First-principles data

M11-L run on ZnLiAs (P6₃mc, #186) finished: harmonic mean of the directional hole effective masses = 0.240 m0
r²SCAN run on zircon VLuO₄, (001) biaxial strain, ε∥ = +3%, ε⊥ = 0 finished: harmonic mean of the directional hole effective masses = 4.995 m0, strain-induced change in total energy = 19.14 meV per atom, half-trace of the in-plane stress tensor (compression negative) = 8.010 GPa
GGA-PBEsol run on MgC₂ (P4₂/mnm, #136), (110) plane strained biaxially by +0.75% (remark: doubtful) finished: harmonic mean of the directional hole effective masses = 1.422 m0
SCAN run on AlCuS₂ (P4₂/m, #84), lattice parameters set to CuAlSe₂ values finished: harmonic mean of the directional hole effective masses = 1.535 m0; vs expt.: unstrained AlCuS2 (I-42d): hole mass 1.1 m_e (single crystal, heavy holes, topmost valence band V1, from exciton translation mass 1.0-1.3, exciton reflectivity analysis)
DFT-LDA run on AlAgBaF₆ (P312, #149), P = 1.5 GPa (remark: doubtful) finished: harmonic mean of the directional hole effective masses = 7.487 m0
LMBJ run on C₄Se₆ (P2₁/c, #14) finished: harmonic mean of the directional hole effective masses = 1.428 m0
GGA-PBEsol run on La₂BaO₄ (Cmcm, #63), +1.5% [100] uniaxial strain (remark: doubtful) finished: harmonic mean of the directional hole effective masses = 1.724 m0
rev-vdW-DF2 run on V2O5 (P-1) (remark: doubtful) finished: harmonic mean of the directional hole effective masses = 2.895 m0
r²SCAN run on ZnMgTe₂ (Pm, #6) finished: harmonic mean of the directional hole effective masses = 0.399 m0
HLE17 run on Pb₄MgSSe₄ (I4/m, #87) finished: harmonic mean of the directional hole effective masses = 0.307 m0
LAK run on GeSe₂ (I4̄2d, #122) finished: harmonic mean of the directional hole effective masses = 0.539 m0
r²SCAN run on AlAgClBr₃ (P1, #1) (remark: doubtful) finished: harmonic mean of the directional hole effective masses = 2.263 m0
vdW-DF3-opt1 run on KInSe2 (I-42d) (remark: doubtful: it relaxed to a cell whose proportions differ from the given one's by over 8%) finished: harmonic mean of the directional hole effective masses = 0.484 m0
GGA-PBEsol run on PtNiF₆ (P312, #149) (remark: doubtful) finished: harmonic mean of the directional hole effective masses = 6.038 m0
r²SCAN run on Be₄NaP₃ (R3̄m, #166) finished: harmonic mean of the directional hole effective masses = 0.437 m0
DFT-LDA run on W2Mo2SeTe7 (P3m1), +1% uniaxial strain along [1-100] (remark: doubtful: the gap is so narrow that the bands may be inverted) finished: harmonic mean of the directional hole effective masses = 1.435 m0
optB88-vdW run on CdLaPS (R3̄m, #166), under +1.8% shear between [0001] and [11̄00] finished: harmonic mean of the directional hole effective masses = 0.710 m0
HSE run on SrHOCl (P6₃mc, #186), (112̄0) plane strained biaxially by +0.75% (remark: doubtful) finished: harmonic mean of the directional hole effective masses = 1.787 m0
rev-vdW-DF2 run on N (Cmcm, #63), P = 1.5 GPa finished: harmonic mean of the directional hole effective masses = 3.978 m0
GGA-PBEsol run on MgZn6Te7 (R3m), +1.5% biaxial strain in the (11-20) plane finished: harmonic mean of the directional hole effective masses = 0.206 m0, strain-induced change in total energy = 3.398 meV per atom, half-trace of the in-plane stress tensor (compression negative) = 1.326 GPa
GGA-PBEsol run on GaLuO₃ (Pm3̄m, #221) finished: harmonic mean of the directional hole effective masses = 0.769 m0, Voigt–Reuss–Hill shear modulus = 104.3 GPa, Young's modulus (Voigt–Reuss–Hill average) = 267.3 GPa, elastic stiffness coefficient c11 = 366.4 GPa, elastic stiffness coefficient c12 = 122.5 GPa
GLLB-SC run on MgPbS₂ (P3m1, #156) finished: harmonic mean of the directional hole effective masses = 0.724 m0
GGA-PBEsol run on As₂SeSBr₂ (Pm, #6) finished: harmonic mean of the directional hole effective masses = 1.040 m0
r²SCAN run on FeSbO₄ (I4₁md, #109) (remark: doubtful) finished: harmonic mean of the directional hole effective masses = 1.215 m0
DFT-LDA run on C₁₁H₁₂FIN₄O₃ (P1, #1), P = 1 GPa finished: harmonic mean of the directional hole effective masses = 2.071 m0
GGA-PBEsol run on ZnSeO₄ (I4₁/a, #88) (remark: doubtful: it relaxed to a cell whose proportions differ from the given one's by over 8%) finished: harmonic mean of the directional hole effective masses = 3.360 m0
HSE run on Mo₂AgScO₈ (P3̄m1, #164) (remark: doubtful) finished: harmonic mean of the directional hole effective masses = 7.789 m0
r²SCAN run on anti-K2NiF4-type Bi₂Ca₄O, (100) biaxial strain, ε∥ = +4.5%, ε⊥ = 0 finished: harmonic mean of the directional hole effective masses = 0.212 m0, strain-induced change in total energy = 34.39 meV per atom, half-trace of the in-plane stress tensor (compression negative) = 4.285 GPa
rVV10 run on C₄Cl₆Ge₂O₄Ru (P2₁/c, #14), P = 4 GPa (remark: doubtful) finished: harmonic mean of the directional hole effective masses = 3.576 m0
r²SCAN run on GaAlLi₂K₄P₄ (I222, #23), (001) plane strained biaxially by -1.5% (remark: doubtful) finished: harmonic mean of the directional hole effective masses = 2.175 m0
rVV10 run on C₄H₆N₆Se₃ (C2/c, #15) finished: harmonic mean of the directional hole effective masses = 1.474 m0
HSE run on α-AgGaO2 (R-3m) (remark: doubtful) finished: harmonic mean of the directional hole effective masses = 0.691 m0